First-principles data

Formula  Symmetry  System  Functional  Remark  CBM effective mass [m_e]
C$_{2}$SiTi  P3m1  +2% (0001) biaxial strain  DFT-PBEsol  doubtful  0.81
AlIn$_{2}$O$_{6}$Sc  R3  -  vdW-DF2  -  0.35
ordered W$_{0.5}$Mo$_{0.5}$S$_{2}$  P$\bar{6}$m2  +1.5% (0001) biaxial strain  GFN1-xTB (tight binding)  doubtful: it relaxed to a cell whose proportions differ from the given one's by over 8%  0.80
Cs2YAgF6  Fm-3m  +3% biaxial strain in the (110) plane  WC  -  0.51